Simulation summary

We ran r2SCAN on Au4Zn3Al in No. 139 and found that its Im ε_inter at ħω = 3 eV is 9.0 and its Im ε_inter at ħω = 5 eV is 3.2.
We ran r2SCAN on Gd2Tl in No. 194 and found that its Im ε_inter at ħω = 0.5 eV is 34, its Im ε_inter at ħω = 0.75 eV is 29, its Im ε_inter at ħω = 1 eV is 32, its Im ε_inter at ħω = 1.25 eV is 25, its Im ε_inter at ħω = 1.5 eV is 23 and its Im ε_inter at ħω = 2 eV is 16.
When HfNb3C2As2 in No. 156 is calculated with r2SCAN, the Im ε_inter at ħω = 3 eV is 14 and the Im ε_inter at ħω = 5 eV is 11.
When SrZn2 in No. 191 is calculated with r2SCAN, the Im ε_inter at ħω = 3 eV is 3.6 and the Im ε_inter at ħω = 5 eV is 3.2.
We ran r2SCAN on AgSn5As4 in I4/mmm and found that its Im ε_inter at ħω = 0.5 eV is 54, its Im ε_inter at ħω = 0.75 eV is 65, its Im ε_inter at ħω = 1 eV is 57, its Im ε_inter at ħω = 1.25 eV is 42, its Im ε_inter at ħω = 1.5 eV is 43 and its Im ε_inter at ħω = 2 eV is 34.
When CaMgCu in No. 189 is calculated with r2SCAN, the Im ε_inter at ħω = 0.5 eV is 86, the Im ε_inter at ħω = 0.75 eV is 41, the Im ε_inter at ħω = 1 eV is 31, the Im ε_inter at ħω = 1.25 eV is 23, the Im ε_inter at ħω = 1.5 eV is 12 and the Im ε_inter at ħω = 2 eV is 6.1.
We ran r2SCAN on Sc4RhAl3 in No. 123 and found that its Im ε_inter at ħω = 0.5 eV is 25, its Im ε_inter at ħω = 0.75 eV is 17, its Im ε_inter at ħω = 1 eV is 16, its Im ε_inter at ħω = 1.25 eV is 21, its Im ε_inter at ħω = 1.5 eV is 33 and its Im ε_inter at ħω = 2 eV is 27.
We ran r2SCAN on Ga3Ge in No. 194 and found that its Im ε_inter at ħω = 0.5 eV is 260, its Im ε_inter at ħω = 0.75 eV is 134, its Im ε_inter at ħω = 1 eV is 80, its Im ε_inter at ħω = 1.25 eV is 52, its Im ε_inter at ħω = 1.5 eV is 36 and its Im ε_inter at ħω = 2 eV is 16.
We ran r²SCAN+rVV10 on Y4RhTe2S in No. 10 and found that its Im ε_inter at ħω = 3 eV is 9.6 and its Im ε_inter at ħω = 5 eV is 10.
We ran r2SCAN on SrPdZn6 in No. 123 and found that its Im ε_inter at ħω = 0.5 eV is 68, its Im ε_inter at ħω = 0.75 eV is 42, its Im ε_inter at ħω = 1 eV is 35, its Im ε_inter at ħω = 1.25 eV is 37, its Im ε_inter at ħω = 1.5 eV is 35 and its Im ε_inter at ħω = 2 eV is 11.
We ran r2SCAN on Sc2AuZn2 in No. 8 and found that its Im ε_inter at ħω = 3 eV is 10 and its Im ε_inter at ħω = 5 eV is 7.4.
When Sr2Rh4CuSn3 in No. 115 is calculated with r2SCAN, the Im ε_inter at ħω = 0.5 eV is 70, the Im ε_inter at ħω = 0.75 eV is 49, the Im ε_inter at ħω = 1 eV is 34, the Im ε_inter at ħω = 1.25 eV is 27, the Im ε_inter at ħω = 1.5 eV is 20 and the Im ε_inter at ħω = 2 eV is 16.
We ran r2SCAN on SrPdScSe3 in Cmcm and found that its Im ε_inter at ħω = 0.5 eV is 11, its Im ε_inter at ħω = 0.75 eV is 9.1, its Im ε_inter at ħω = 1 eV is 6.0, its Im ε_inter at ħω = 1.25 eV is 1.9, its Im ε_inter at ħω = 1.5 eV is 2.2 and its Im ε_inter at ħω = 2 eV is 4.4.
We ran r2SCAN on Mg4ZrZn5 in No. 123 and found that its Im ε_inter at ħω = 3 eV is 12 and its Im ε_inter at ħω = 5 eV is 2.6.
We ran r2SCAN on Ti4Pd4Au in I4/mmm and found that its Im ε_inter at ħω = 3 eV is 20 and its Im ε_inter at ħω = 5 eV is 8.5.
We ran r2SCAN on TiVMoGa in No. 216 and found that its Im ε_inter at ħω = 3 eV is 27 and its Im ε_inter at ħω = 5 eV is 12.